Compound	System	Functional	Remark	Nickel-carbon distance in the activated complex (bond being broken) [angstrom]	Total net Bader charge of the adsorbed species in the TS geometry [e]	ΔE_ZPE‡ for the forward reaction [eV]
reaction Ni(CH2CHCH2)2* → Ni(CH2CHCH2)* + CH2CHCH2* on the Ni/Si termination of NiSi(111) precovered by I at 5.2 per nm²	1.16 nm² cell	rev-vdW-DF2	the saddle has no imaginary mode on a rigid slab; the surface itself rearranges	2.85	-1.23	-0.03